Calculated properties

- isolated neutral Ga–Hg atom pair, lowest electronic state found, head-on collision, by centre-of-mass energy: scalar-relativistic ωB97M-V (remark: not checked against measurements) distance of closest approach (at 1000 eV) 0.677 Å, distance of closest approach (at 3000 eV) 0.4995 Å
- an isolated pair of neutral Cl and Y atoms, lowest electronic state found, head-on collision, by centre-of-mass energy: scalar-relativistic CCSD(T) (remark: not checked against measurements) distance of closest approach (at 1 eV) 1.772 Å, distance of closest approach (at 3 eV) 1.712 Å, distance of closest approach (at 10 eV) 1.568 Å, distance of closest approach (at 30 eV) 1.353 Å, distance of closest approach (at 300 eV) 0.796 Å, distance of closest approach (at 1000 eV) 0.538 Å
- isolated neutral Mn–Cd atom pair, lowest electronic state found, head-on collision, by centre-of-mass energy: scalar-relativistic r2SCAN (remark: not checked against measurements) distance of closest approach (at 1000 eV) 0.607 Å, distance of closest approach (at 3000 eV) 0.4287 Å
- isolated neutral Be–Cl atom pair, lowest electronic state found, head-on collision, by centre-of-mass energy: scalar-relativistic ωB97M-V (remark: not checked against measurements) distance of closest approach (at 1 eV) 1.317 Å, distance of closest approach (at 3 eV) 1.260 Å, distance of closest approach (at 10 eV) 1.131 Å, distance of closest approach (at 30 eV) 0.942 Å, distance of closest approach (at 100 eV) 0.659 Å, distance of closest approach (at 300 eV) 0.4413 Å
- isolated neutral Li–Kr atom pair, lowest electronic state found, head-on collision, by centre-of-mass energy: scalar-relativistic CCSD(T) (remark: not checked against measurements) distance of closest approach (at 1 eV) 1.954 Å, distance of closest approach (at 3 eV) 1.659 Å, distance of closest approach (at 10 eV) 1.342 Å, distance of closest approach (at 30 eV) 1.038 Å, distance of closest approach (at 100 eV) 0.709 Å, distance of closest approach (at 300 eV) 0.4883 Å
- an isolated pair of neutral Rb and Y atoms, lowest electronic state found, head-on collision, by centre-of-mass energy: scalar-relativistic ωB97M-V (remark: not checked against measurements) distance of closest approach (at 1 eV) 2.592 Å, distance of closest approach (at 3 eV) 2.238 Å, distance of closest approach (at 10 eV) 1.871 Å, distance of closest approach (at 30 eV) 1.538 Å, distance of closest approach (at 100 eV) 1.194 Å, distance of closest approach (at 300 eV) 0.902 Å
- an isolated pair of neutral Y and Pt atoms, lowest electronic state found, head-on collision, by centre-of-mass energy: scalar-relativistic MP2 (remark: not checked against measurements) distance of closest approach (at 300 eV) 0.953 Å
- isolated neutral Fe–Kr atom pair, lowest electronic state found, head-on collision, by centre-of-mass energy: scalar-relativistic MP2 (remark: not checked against measurements; less sure, as one determinant describes the pair poorly) distance of closest approach (at 1 eV) 2.348 Å, distance of closest approach (at 3 eV) 1.910 Å
- isolated neutral Na–Co atom pair, lowest electronic state found, head-on collision, by centre-of-mass energy: scalar-relativistic MP2 (remark: not checked against measurements) distance of closest approach (at 1 eV) 1.798 Å, distance of closest approach (at 3 eV) 1.610 Å, distance of closest approach (at 10 eV) 1.347 Å, distance of closest approach (at 30 eV) 1.098 Å, distance of closest approach (at 100 eV) 0.847 Å, distance of closest approach (at 300 eV) 0.617 Å
- isolated neutral Ge–Pd atom pair, lowest electronic state found, head-on collision, by centre-of-mass energy: scalar-relativistic r2SCAN (remark: not checked against measurements) distance of closest approach (at 1 eV) 1.722 Å, distance of closest approach (at 3 eV) 1.659 Å, distance of closest approach (at 10 eV) 1.522 Å, distance of closest approach (at 30 eV) 1.338 Å, distance of closest approach (at 100 eV) 1.101 Å, distance of closest approach (at 300 eV) 0.868 Å
- isolated neutral Sc–Ta atom pair, lowest electronic state found, head-on collision, by centre-of-mass energy: scalar-relativistic CCSD(T) (remark: not checked against measurements; lacks spin-orbit coupling, which matters here) distance of closest approach (at 3 eV) 1.706 Å, distance of closest approach (at 10 eV) 1.527 Å, distance of closest approach (at 30 eV) 1.323 Å, distance of closest approach (at 100 eV) 1.064 Å
- isolated neutral La–Hf atom pair, lowest electronic state found, head-on collision, by centre-of-mass energy: scalar-relativistic Hartree-Fock (remark: not checked against measurements) distance of closest approach (at 1000 eV) 0.752 Å, distance of closest approach (at 3000 eV) 0.555 Å
- isolated neutral Tc–Os atom pair, lowest electronic state found, head-on collision, by centre-of-mass energy: scalar-relativistic LDA (remark: not checked against measurements; lacks spin-orbit coupling, which matters here) distance of closest approach (at 1 eV) 1.602 Å, distance of closest approach (at 3 eV) 1.568 Å, distance of closest approach (at 10 eV) 1.486 Å, distance of closest approach (at 30 eV) 1.352 Å, distance of closest approach (at 100 eV) 1.152 Å
- isolated neutral Mg–Y atom pair, lowest electronic state found, head-on collision, by centre-of-mass energy: scalar-relativistic MP2 (remark: not checked against measurements) distance of closest approach (at 30 eV) 1.338 Å, distance of closest approach (at 100 eV) 0.996 Å, distance of closest approach (at 300 eV) 0.718 Å, distance of closest approach (at 1000 eV) 0.4956 Å, distance of closest approach (at 3000 eV) 0.3231 Å
- isolated neutral Nb–Ru atom pair, lowest electronic state found, head-on collision, by centre-of-mass energy: scalar-relativistic MP2 (remark: not checked against measurements) distance of closest approach (at 30 eV) 1.300 Å, distance of closest approach (at 100 eV) 1.103 Å, distance of closest approach (at 300 eV) 0.901 Å, distance of closest approach (at 1000 eV) 0.675 Å, distance of closest approach (at 3000 eV) 0.4782 Å
- isolated neutral Na–Ni atom pair, lowest electronic state found, head-on collision, by centre-of-mass energy: scalar-relativistic CCSD(T) (remark: not checked against measurements) distance of closest approach (at 3000 eV) 0.2776 Å
- an isolated pair of neutral Sr and Ba atoms, lowest electronic state found, head-on collision, by centre-of-mass energy: scalar-relativistic CCSD(T) (remark: not checked against measurements) distance of closest approach (at 1 eV) 3.396 Å, distance of closest approach (at 10 eV) 2.048 Å, distance of closest approach (at 30 eV) 1.676 Å, distance of closest approach (at 100 eV) 1.299 Å, distance of closest approach (at 300 eV) 0.982 Å, distance of closest approach (at 1000 eV) 0.706 Å
- isolated neutral Ca–Co atom pair, lowest electronic state found, head-on collision, by centre-of-mass energy: scalar-relativistic ωB97M-V (remark: not checked against measurements) distance of closest approach (at 1 eV) 1.915 Å, distance of closest approach (at 3 eV) 1.621 Å, distance of closest approach (at 10 eV) 1.348 Å, distance of closest approach (at 30 eV) 1.138 Å, distance of closest approach (at 100 eV) 0.895 Å, distance of closest approach (at 300 eV) 0.694 Å
- isolated neutral Cr–Ga atom pair, lowest electronic state found, head-on collision, by centre-of-mass energy: scalar-relativistic LDA (remark: not checked against measurements) distance of closest approach (at 1000 eV) 0.529 Å, distance of closest approach (at 3000 eV) 0.3735 Å
- isolated neutral Ge–Rh atom pair, lowest electronic state found, head-on collision, by centre-of-mass energy: scalar-relativistic PBE0 (remark: not checked against measurements) distance of closest approach (at 1 eV) 1.701 Å, distance of closest approach (at 3 eV) 1.642 Å, distance of closest approach (at 10 eV) 1.510 Å, distance of closest approach (at 30 eV) 1.330 Å, distance of closest approach (at 100 eV) 1.096 Å, distance of closest approach (at 300 eV) 0.859 Å
- isolated neutral Zr–Nb atom pair, lowest electronic state found, head-on collision, by centre-of-mass energy: scalar-relativistic PBE0 (remark: not checked against measurements) distance of closest approach (at 1000 eV) 0.656 Å, distance of closest approach (at 3000 eV) 0.468 Å
- an isolated pair of neutral Br and Rb atoms, lowest electronic state found, head-on collision, by centre-of-mass energy: scalar-relativistic ωB97M-V (remark: not checked against measurements) distance of closest approach (at 1 eV) 2.080 Å, distance of closest approach (at 3 eV) 1.987 Å, distance of closest approach (at 10 eV) 1.782 Å, distance of closest approach (at 30 eV) 1.492 Å, distance of closest approach (at 100 eV) 1.152 Å, distance of closest approach (at 300 eV) 0.869 Å
- isolated neutral Rb–Ta atom pair, lowest electronic state found, head-on collision, by centre-of-mass energy: scalar-relativistic CCSD(T) (remark: not checked against measurements; lacks spin-orbit coupling, which matters here; less sure, as one determinant describes the pair poorly) distance of closest approach (at 1 eV) 2.397 Å, distance of closest approach (at 3 eV) 2.106 Å
- isolated neutral Ga–Pb atom pair, lowest electronic state found, head-on collision, by centre-of-mass energy: scalar-relativistic CCSD(T) (remark: not checked against measurements) distance of closest approach (at 300 eV) 0.929 Å